formula  symmetry  case  method  remark  result
sinoite (disilicon dinitride oxide)  -  carbon at the nitrogen position paired with phosphorus at the silicon position (C<sub>N</sub>–P<sub>Si</sub>), charge +1, spin 1/2, about C1 symmetry, nucleus: Si with 1 O at 1.62 Å, 2 N at 1.71 to 1.72 Å and 1 C at 1.83 Å, 1.83 Å from the atom with the most spin, mean of 2 alike  DD-PBE0 on HSE06 geometries  -  N↑ − N↓ in the atom's Voronoi cell 0.007 electrons
the gas-phase oxidative addition Ir(hfac)(CO)2 + CH4 → IrH(hfac)(CH3)(CO)2  -  hfac: hexafluoroacetylacetonate  ωB97X-D3(BJ)  -  molar reaction entropy Δ<sub>r</sub>S at T = 298 K and p = 1 bar -134.6 J/(mol K); change in zero-point energy on reaction 3.0 kJ/mol
rutile SnO2  P42/mnm  Sb on Sn's site next to Zn on Sn's site, charge 0, spin 1/2, about Cs symmetry, nucleus: Sn with 6 O at 1.99 to 2.16 Å, 2.16 Å from the atom with the most spin  HSE06  the isotropic part lacks core polarization  isotropic ¹¹⁹Sn hyperfine coupling constant A<sub>iso</sub> 116 MHz; anisotropic ¹¹⁹Sn hyperfine coupling constant b (A∥ = a + 2b) 6.29 MHz
CaF2  Fm-3m  vacancy of Ca next to interstitial H, charge -1, C2v symmetry, local vibrational mode: the 2nd highest of 4, an asymmetric F-H-F stretch  RPBE at r2SCAN's lattice  -  harmonic mode frequency ω (72-site supercell, Brillouin zone sampled at one point) 1342 1/cm
wurtzite AlN  P63mc  Ge on Al's site next to S on N's site, charge -1, spin 1/2, about Cs symmetry, nucleus: Al with 4 N at 1.86 to 1.91 Å, 4.79 Å from the atom with the most spin, mean of 3 alike  HSE06  the isotropic part lacks core polarization  principal ²⁷Al hyperfine coupling of smallest magnitude 12.9 MHz; aluminum-27 A-tensor principal value ranked second by magnitude 13.0 MHz; largest-magnitude principal component of A(²⁷Al) 15.5 MHz
GaAs(110) with one OH on each surface Ga atom and one H on each surface As atom  -  F atom (in F5W; bonded to W; F-W 1.85 Å; one of 4 alike) of the adsorbed product of the step O-H* + WF6 → O-WF5* + HF, surface concentration Γ = 0.74 nm⁻²  PBEsol ΔSCF on r2SCAN+rVV10 geometries  its lab check passed, but had no case like this; the surface is metastable, as it has a lower form; the product may have lower forms; less sure, as electrons probably drifted into a level that the hole pulls down  F 1s core ionization energy (relative to the vacuum level of the surface with no adsorbate, calibrated using one experimental peak) 690.36 eV
normal Si-O bond near the interface of a-Al<sub>2</sub>O<sub>3</sub> on a-SiO<sub>2</sub>  -  0.4 Å into the amorphous Al2O3 from interface 1, total charge 0, reaction: Si-O + H2O → Si-OH + H-O  RPBE + transition-state theory with a kT/h prefactor  one path at one site in one model; not checked against measurements  log10 of the ZPE-corrected forward rate constant in s⁻¹ at 125 °C -19.2; log10 of the ZPE-corrected forward rate constant in s⁻¹ at 400 °C -5.9; log10 of the ZPE-corrected reverse rate constant in s⁻¹ at 125 °C -13.7; log10 of the ZPE-corrected reverse rate constant in s⁻¹ at 400 °C -2.6
Al(N(CH3)2)3 adsorbed on Al-terminated NiAl(100)  -  -  detailed balance with unit sticking on rev-vdW-DF2  this method missed its lab check on binding energies  log10 k<sub>des</sub> (s⁻¹) at 200 °C -16.4; log10 k<sub>des</sub> (s⁻¹) at 300 °C -10.2; log10 k<sub>des</sub> (s⁻¹) at 400 °C -5.9
beta-silicon nitride  P6<sub>3</sub>/m, hexagonal  aluminum at the silicon position paired with antisite silicon on the nitrogen sublattice (Al<sub>Si</sub>–Si<sub>N</sub>), at the N site with 3 Si neighbors (average distance 1.73 Å), spin moment 1 μB in the +3 charge state and 0 μB in the +2 charge state, with the +2 charge state in a metastable structure  HSE06  one charge is never the lowest (negative U); such values missed their lab check  emission FWHM at 0 K for electron capture in charge state +3 0.66 eV
CO adsorbate on the silicon-terminated (10-12) face of NbSi<sub>2</sub> already covered by 13.7 additional silicon atoms per square nanometer  -  slab area 1.53 × 10⁻¹⁴ cm² per cell  rev-vdW-DF2  the surface itself rearranges; the layer has a lower arrangement that the search missed  closest C(ads)–Si(surf) contact 1.89 Å; closest O(ads)–Si(surf) contact 1.70 Å; carbon–oxygen bond length in the adsorbate 1.42 Å
amorphous-phase ZrSiO<sub>4</sub>  -  one Ar atom  PBE0-D3(BJ) on r2SCAN+rVV10 geometries  not checked against measurements; a learned potential made the glass  insertion energy at the most favorable site (from the gas phase, negative when bound, median across 5 cells) 0.32 eV
bixbyite yttrium oxide  -  hafnium at the yttrium position paired with the yttrium vacancy (Hf<sub>Y</sub>–V<sub>Y</sub>), charge -1, spin 1/2, on the Y site with 6 O at a mean 2.28 Å and the Y site with 6 O at a mean 2.28 Å, about C1 symmetry, nucleus: Y with 6 O at 2.21 to 2.37 Å, 2.28 Å from the atom with the most spin  r2SCAN on HSE06 geometries  this charge is never the stable one; the isotropic part lacks core polarization  isotropic HFCC of ⁸⁹Y 7.76 MHz; ⁸⁹Y dipolar hyperfine coupling constant T (A∥ = A<sub>iso</sub> + 2T) -0.18 MHz
first transition state in the aqueous cleavage of the Si-O bond of Si(OH)2F-OH by HF with HCl  -  3 further explicit waters, etchant at 1 mol/L, its parts already together, associative path; at this point: Si-F forms and H transfer  B3LYP-D4/C-PCM  -  length of the Si–O bond to the leaving group 1.657 Å; imaginary-mode frequency ν<sub>i</sub> (magnitude) 210 1/cm; Si···F distance for the bond being formed 2.248 Å; angle θ between the incipient bond and the bond to the leaving group (LG) 81 deg
C  Fd-3m  interstitial C, net spin 0 μB at charge 0 and 1 μB at charge -1  DD-r2SCAN  the spin is unsure; may be a broken-symmetry spin state; such values missed their lab check  emission FWHM at 0 K for electron capture in charge state 0 0.18 eV; spectral width of the emission at T = 0 K (h⁺ capture, initial q = -1) 0.19 eV
CdTe (cadmium telluride)  -  silver at the cadmium position paired with hydrogen at an interstitial site (Ag<sub>Cd</sub>–H<sub>i</sub>), charge 0, C3v symmetry, atom: the defect's H, with 1 Te and 1 Ag as neighbours  r2SCAN  -  largest wavenumber from the one-atom partial Hessian (rest of the lattice frozen) 1739 1/cm; Einstein wavenumber along the intermediate principal axis (all other atoms fixed) 398 1/cm; lowest vibrational wavenumber from the single-atom partial Hessian (all other atoms frozen) 384 1/cm
bixbyite In2O3  Ia-3  Se on O's site, net spin 0 μB at charge +4 and 1 μB at charge +3  HISS  it has rearranged away from the named sites; one charge is never the lowest (negative U)  mass-weighted displacement ΔQ between charge states +4 and +3 5.76 amu^½ Å; ΔR<sub>max</sub> between charge states +4 and +3 0.41 Å